{"formula": "C16H24B2P2", "sg": "#2", "case": "P = 2 GPa", "xc": "HSE06+D3(BJ)", "mean electron mass [m_e]": 2.27}
{"formula": "Mg2O6PY", "sg": "#146", "xc": "r2SCAN", "mean electron mass [m_e]": 1.26}
{"formula": "In2MgS2Se2", "sg": "#5", "xc": "r2SCAN", "mean electron mass [m_e]": 0.20}
{"formula": "KLuTe2", "sg": "R-3m", "xc": "LDA", "mean electron mass [m_e]": 0.42}
{"formula": "Na2CdGeSe2Te2", "sg": "Fmm2", "xc": "r2SCAN", "mean electron mass [m_e]": 0.19}
{"formula": "Pb3SSe2SnTe", "sg": "#12", "xc": "r2SCAN", "mean electron mass [m_e]": 0.15}
{"formula": "Pb6H18F2N2Pd", "sg": "C2/m", "xc": "r2SCAN+rVV10+SOC", "mean electron mass [m_e]": 0.54}
{"formula": "Ga2AlSb2P", "sg": "Imm2", "xc": "PBEsol", "mean electron mass [m_e]": 0.25}
{"formula": "ordered ZnS0.5Se0.25Te0.25", "sg": "#156", "xc": "r2SCAN", "mean electron mass [m_e]": 0.17}
{"formula": "C7H8N4Te", "sg": "P21", "case": "-1% biaxial strain in the (010) plane", "xc": "HSE06+D3", "remark": "doubtful", "mean electron mass [m_e]": 4.57}
{"formula": "CdClI", "sg": "#12", "xc": "rev-vdW-DF2", "mean electron mass [m_e]": 0.27}
{"formula": "C20H16Cl4Cu4As4", "sg": "#2", "xc": "HSE06+D3(BJ)", "mean electron mass [m_e]": 3.70}
{"formula": "silver indium selenide AgInSe2", "sg": "#84", "case": "-1% strain applied along the [100] axis", "xc": "vdW-DF2", "mean electron mass [m_e]": 0.39}
{"formula": "Ca4Hf3O10", "sg": "I4/mmm", "case": "on the lattice of Sr4Hf3O10", "xc": "PBEsol", "mean electron mass [m_e]": 0.46}
{"formula": "LiAuH2", "sg": "R-3m", "xc": "r2SCAN+D3(BJ)", "mean electron mass [m_e]": 0.12}
{"formula": "C2H18CdN2O12S2", "sg": "#2", "case": "P = 0.5 GPa", "xc": "r2SCAN+D3(BJ)", "mean electron mass [m_e]": 0.83}
{"formula": "indium aluminum phosphide InAl2P3", "sg": "#12", "case": "P = 0.5 GPa", "xc": "PBEsol", "remark": "doubtful", "mean electron mass [m_e]": 0.21}
{"formula": "LiSb3O4F2", "sg": "Amm2", "xc": "r2SCAN", "remark": "doubtful: two programs disagree under PBEsol", "mean electron mass [m_e]": 0.67}
{"formula": "C8H32N4O16P4", "sg": "#82", "case": "P = 1 GPa", "xc": "r2SCAN", "mean electron mass [m_e]": 1.09}
{"formula": "CsPbCO3H", "sg": "#187", "xc": "LDA", "mean electron mass [m_e]": 0.10}
{"formula": "CO2", "sg": "#60", "xc": "HSE06+D3", "mean electron mass [m_e]": 0.71}
{"formula": "BaMn2F6", "sg": "P-31m", "xc": "PBEsol", "mean electron mass [m_e]": 0.53}
{"formula": "Sn3Si3N8", "sg": "Pm", "xc": "PBEsol", "mean electron mass [m_e]": 0.29}
{"formula": "C10H22MnN4O16P4", "sg": "#2", "xc": "vdW-DF-C09", "remark": "doubtful", "mean electron mass [m_e]": 7.19}
{"formula": "CH7P7O4", "sg": "#7", "case": "+2% equibiaxial strain in (100), other strain components zero", "xc": "rVV10", "mean electron mass [m_e]": 2.59}
{"formula": "cadmium lanthanum manganese oxide CdLa2MnO6", "sg": "#148", "xc": "r2SCAN+rVV10", "mean electron mass [m_e]": 1.46}
{"formula": "ClFNa", "sg": "#139", "xc": "PBEsol", "mean electron mass [m_e]": 0.89}
{"formula": "Cs5CuO2Te", "sg": "#123", "xc": "LDA+U", "mean electron mass [m_e]": 0.45}
{"formula": "GeSSb4Te6", "sg": "#164", "xc": "r2SCAN", "remark": "doubtful: the gap is so narrow that the bands may be inverted", "mean electron mass [m_e]": 0.12}
{"formula": "ordered PbSe0.4S0.4Te0.2", "sg": "#71", "xc": "LDA", "remark": "doubtful: the gap is so narrow that the bands may be inverted", "mean electron mass [m_e]": 0.13}
{"formula": "Hg2Mg3S4Se", "sg": "R3m", "xc": "mBJ", "mean electron mass [m_e]": 0.27}
{"formula": "potassium gallium hydride K2GaH5", "sg": "#123", "xc": "r2SCAN", "mean electron mass [m_e]": 0.41}